Computed values

- tetragonal MgGa<sub>2</sub>SiAs<sub>4</sub> in No. 82: r²SCAN+rVV10 mass density 4.46 g/cm^3, cohesive energy 3.50 eV atom⁻¹
- tetragonal Hf<sub>3</sub>TaRh in No. 107: GGA-PBEsol mass density 14.57 g/cm^3, formation energy ΔE<sub>cp</sub> relative to the most competing phases 74 meV/atom, density of states at the Fermi energy 1.40 per eV per atom
- W2O3 in R-3c: r²SCAN mass density 13.06 g/cm^3, formation energy ΔE<sub>cp</sub> relative to the most competing phases 222 meV/atom, cohesive energy 6.56 eV atom⁻¹, density of states at the Fermi energy 0.08 per eV per atom
- monoclinic CaLaMo<sub>2</sub>O<sub>7</sub> in No. 15: r²SCAN+U mass density 5.59 g/cm^3, formation energy ΔE<sub>cp</sub> relative to the most competing phases 26 meV/atom
- monoclinic W<sub>2</sub>MoN<sub>5</sub> in No. 12: r²SCAN mass density 9.65 g/cm^3, cohesive energy 6.06 eV atom⁻¹, density of states at the Fermi energy 0.18 per eV per atom
- Sr2GaRuO6 in I4/m: r²SCAN mass density 6.19 g/cm^3, formation energy ΔE<sub>cp</sub> relative to the most competing phases -19 meV/atom, cohesive energy 5.27 eV atom⁻¹
- orthorhombic Hg<sub>2</sub>ZnF<sub>6</sub> in No. 64: r²SCAN mass density 8.71 g/cm^3, cohesive energy 2.72 eV atom⁻¹
- tetragonal Fe<sub>4</sub>N in No. 115: r²SCAN mass density 7.09 g/cm^3, formation energy ΔE<sub>cp</sub> relative to the most competing phases 182 meV/atom, cohesive energy 4.59 eV atom⁻¹, density of states at the Fermi energy 0.60 per eV per atom; vs experiment: Fe4N (E2_1 cubic, Pm-3m): density = 7212 kg/m³
- cubic KSr<sub>3</sub>AlTiRu<sub>2</sub>O<sub>12</sub> in No. 227: r²SCAN mass density 5.50 g/cm^3, formation energy ΔE<sub>cp</sub> relative to the most competing phases 6 meV/atom, cohesive energy 5.58 eV atom⁻¹
- tetragonal LuCu<sub>2</sub>O<sub>4</sub> in No. 88: r²SCAN+U mass density 8.24 g/cm^3, formation energy ΔE<sub>cp</sub> relative to the most competing phases -34 meV/atom
- PdPt3Cu6 in P21/m: r²SCAN mass density 13.63 g/cm^3, formation energy ΔE<sub>cp</sub> relative to the most competing phases 18 meV/atom, cohesive energy 4.59 eV atom⁻¹, density of states at the Fermi energy 0.43 per eV per atom
- triclinic NiSi<sub>2</sub>Se<sub>5</sub>F in No. 2: r²SCAN+rVV10 mass density 4.25 g/cm^3, formation energy ΔE<sub>cp</sub> relative to the most competing phases 107 meV/atom, cohesive energy 3.98 eV atom⁻¹, density of states at the Fermi energy 0.25 per eV per atom
- orthorhombic Mg<sub>2</sub>(SO<sub>4</sub>)S in No. 19: r²SCAN+rVV10 mass density 2.82 g/cm^3, formation energy ΔE<sub>cp</sub> relative to the most competing phases 85 meV/atom, cohesive energy 4.66 eV atom⁻¹
- tetragonal ScZr<sub>2</sub>Nb<sub>2</sub>Mn<sub>4</sub>Fe<sub>4</sub>Al<sub>2</sub> in No. 82: r²SCAN mass density 6.57 g/cm^3, cohesive energy 4.64 eV atom⁻¹, density of states at the Fermi energy 0.873 per eV per atom
- Ca3MoO5 in P21/c: r²SCAN mass density 4.23 g/cm^3, formation energy ΔE<sub>cp</sub> relative to the most competing phases 90 meV/atom, cohesive energy 5.71 eV atom⁻¹
- triclinic Nb<sub>2</sub>SiO<sub>7</sub> in No. 2: r²SCAN mass density 4.22 g/cm^3, formation energy ΔE<sub>cp</sub> relative to the most competing phases 20 meV/atom, cohesive energy 6.65 eV atom⁻¹
- Rb3YNb2O8 in P-3m1: r²SCAN mass density 4.17 g/cm^3, formation energy ΔE<sub>cp</sub> relative to the most competing phases -4 meV/atom, cohesive energy 5.82 eV atom⁻¹
- cubic Pb<sub>3</sub>Se<sub>4</sub> in No. 221: r²SCAN+rVV10 mass density 7.55 g/cm^3, formation energy ΔE<sub>cp</sub> relative to the most competing phases 273 meV/atom, cohesive energy 3.17 eV atom⁻¹, density of states at the Fermi energy 1.13 per eV per atom
- triclinic Cu<sub>2</sub>TiO<sub>4</sub> in No. 1: r²SCAN mass density 5.57 g/cm^3, formation energy ΔE<sub>cp</sub> relative to the most competing phases 62 meV/atom, cohesive energy 5.21 eV atom⁻¹
- hexagonal AlB<sub>2</sub> in No. 191, no spin: r²SCAN mass density 3.18 g/cm^3, cohesive energy 5.37 eV atom⁻¹, density of states at the Fermi energy 0.116 per eV per atom; vs experiment: AlB2 (hexagonal, P6/mmm): density = 3.19 g/cm³ (X-ray)
- orthorhombic Cu<sub>2</sub>PtSi in No. 59: r²SCAN mass density 11.53 g/cm^3, formation energy ΔE<sub>cp</sub> relative to the most competing phases 56 meV/atom, cohesive energy 4.82 eV atom⁻¹, density of states at the Fermi energy 0.26 per eV per atom
- Si2Bi2Se in R-3m: r²SCAN+rVV10 mass density 6.95 g/cm^3, formation energy ΔE<sub>cp</sub> relative to the most competing phases 344 meV/atom, cohesive energy 3.30 eV atom⁻¹, density of states at the Fermi energy 0.42 per eV per atom
- CrNbRuSe6 in P1: r²SCAN+rVV10 mass density 6.33 g/cm^3, formation energy ΔE<sub>cp</sub> relative to the most competing phases 48 meV/atom, cohesive energy 4.43 eV atom⁻¹, density of states at the Fermi energy 0.10 per eV per atom
- Cr2GaGe in P4/mmm: r²SCAN mass density 6.68 g/cm^3, formation energy ΔE<sub>cp</sub> relative to the most competing phases 94 meV/atom, cohesive energy 3.41 eV atom⁻¹, density of states at the Fermi energy 0.55 per eV per atom